Calculated properties

r²SCAN run on Sr2Pd3AuAl4 (P-4m2, No. 115) finished: D(E_F) = 0.51 per eV per atom
r²SCAN run on Au4GaBi (C2/m, No. 12) finished: D(E_F) = 0.30 per eV per atom